r2SCAN+SOC predicts that orthorhombic B₃C₂Gd₂(010) surface in Cmmm, no. 65 (t_film = 6.8 Å) (remark: doubtful: it includes the strain energy of another functional's geometry) has a surface energy of 3.27 J m⁻².

DFT (r2SCAN) predicts that rhombohedral InSe₂Y(11-20) surface in R3m, no. 160 (t_film = 4.0 Å) has an electron affinity (EA) of 3.08 eV.